{"formula": "CuTi4InSe8", "sg": "I-4m2", "case": "neutral Se vacancy (next to 1 Cu and 3 Ti), 28-atom cell, from the pure elements", "xc": "PBEsol", "defect formation energy [eV]": 3.36}
{"formula": "MoTa3W2", "sg": "P2/m", "xc": "EAM (force field)", "atomic volume [Å3/atom]": 16.8}
{"formula": "CrHfMo2N4", "sg": "Pm", "case": "neutral hafnium monovacancy (site 2 of 2), 32-atom cell", "xc": "PBEsol", "N(E) within ~0.4 eV of E_F [states/eV per atom]": 0.477, "near-E_F spin polarization [%]": 3.81, "net spin magnetisation per cell [Bohr magnetons]": 0.417, "maximum local spin moment [Bohr magnetons]": 1.892}
{"formula": "Cs2RbFeF6", "sg": "Fm-3m", "xc": "PBEsol", "atomic volume [Å3/atom]": 19.4}
{"formula": "NbTi2Si2C5", "sg": "P3m1", "case": "Ge substituting for Si (site 1 of 2), 1 in 8", "xc": "PET-MAD-S 1.6 (machine-learned potential)", "ΔE_sub [eV]": 1.29}
{"formula": "AgNb3O8", "sg": "Cm", "xc": "PBEsol", "low-frequency dielectric constant": 34.4}
{"formula": "strontium pyrotantalate", "sg": "C2/m", "xc": "PBEsol", "remark": "without LO-TO splitting", "ω_max(Γ) [cm-1]": 874}
{"formula": "Ba5LiNb4O15", "sg": "R-3m", "case": "neutral barium monovacancy (site 1 of 3), 25-atom cell", "xc": "r2SCAN", "mean radial displacement of the defect's first coordination shell (positive outward) [angstrom]": 0.025, "maximum change in position of a host atom [angstrom]": 0.115}
{"formula": "Al2Co3Mg", "sg": "P4/mmm", "xc": "PBEsol+DMFT", "largest local d moment surviving at long times in the paramagnet [Bohr magnetons]": 0.108, "maximum equal-time d-shell moment [Bohr magnetons]": 1.322, "quasiparticle mass renormalisation": 1.425}
{"formula": "Al4InIr5", "sg": "P4/mmm", "case": "(101) face, 8.8 Å film", "xc": "HSE06", "remark": "doubtful", "workfunction [eV]": 3.85}
{"formula": "AlCu3Y2Zn4", "sg": "P-4m2", "case": "neutral copper-on-zinc antisite (site 1 of 3), 40-atom cell", "xc": "HSE06", "N(E) within ~0.4 eV of E_F [states/eV per atom]": 0.446}
{"formula": "Be6NiZn", "sg": "R-3m", "case": "(11-20) face, 5.5 Å film", "xc": "PBEsol+DMFT", "largest local d moment surviving at long times in the paramagnet [Bohr magnetons]": 0.045, "maximum equal-time d-shell moment [Bohr magnetons]": 0.864, "quasiparticle mass renormalisation": 1.054}
{"formula": "BaBiHgRb", "sg": "F-43m", "xc": "MACE-MPA-0+D3(BJ) (machine-learned potential)", "polycrystalline longitudinal sound velocity [km s⁻¹]": 2.510, "transverse elastic wave velocity in the polycrystal [km s⁻¹]": 1.389, "Debye temperature derived from elastic moduli [K]": 137.4}
{"formula": "Mg2Ru2P", "sg": "P4/mbm", "case": "(100) surface, 9.0 Å film", "xc": "PBEsol", "surface formation energy [J m-2]": 2.05}
{"formula": "IrCoNiAl3", "sg": "Amm2", "case": "(010) surface, 6.2 Å film", "xc": "PBEsol", "N(E) within ~0.2 eV of E_F [states/eV per atom]": 0.500, "maximum local spin moment [Bohr magnetons]": 0.000}
{"formula": "Ag2AlS4Tl", "sg": "I-4", "case": "substitutional indium on the aluminum site, 1 in 4", "xc": "r2SCAN", "lattice parameter along the a axis [angstrom]": 5.849, "unit-cell parameter c [angstrom]": 11.11, "average distance from the dopant site to its 4 nearest neighbors [angstrom]": 2.468, "atomic volume change ΔΩ/Ω_0 [%]": 1.832}
{"formula": "Ge2SiSr5", "sg": "I4/mcm", "case": "neutral nitrogen interstitial defect, 32-atom cell, from the pure elements", "xc": "PBEsol", "defect formation energy [eV]": -1.11}
{"formula": "Bi2CsNa5", "sg": "P3m1", "case": "(11-20) face, 13.6 Å film", "xc": "PBEsol", "avg. NN distance r_NN [angstrom]": 3.215, "z_max − z_min of the slab's atomic positions [angstrom]": 12.22, "shortest nearest-neighbor distance [angstrom]": 3.038}
{"formula": "HgMgS4Zn2", "sg": "R3m", "case": "(11-20) face, 5.9 Å film", "xc": "HSE06", "ionization energy [eV]": 6.57}
{"formula": "AuLiS2", "sg": "C2/m", "case": "(010) face, 12.4 Å film", "xc": "LDA", "ionization energy [eV]": 5.05}
{"formula": "Hf3S2SeTe3", "sg": "R3", "case": "sheet, 4 layers", "xc": "HSEsol", "E_vac − E_CBM [eV]": 4.72}
{"formula": "AuH3Ti3", "sg": "Pm-3n", "case": "neutral gold monovacancy, 28-atom cell, from the pure elements", "xc": "PET-MAD-S 1.6 (machine-learned potential)", "defect formation energy [eV]": 3.04}
{"formula": "LaYTiO5", "sg": "P1", "case": "neutral Ti-on-La antisite, 32-atom cell", "xc": "r2SCAN", "remark": "doubtful: the cell isn't fully relaxed", "net spin magnetisation per cell [Bohr magnetons]": 1, "maximum local spin moment [Bohr magnetons]": 0.388}
{"formula": "TaCo2B4", "sg": "Immm", "xc": "PBEsol", "remark": "without LO-TO splitting", "ω_max(Γ) [cm-1]": 823}